First-principles data

Within DFT-r2SCAN, rhodium phosphate (space group Imma) is found to have a formation energy from the elements of -1.7 eV per atom.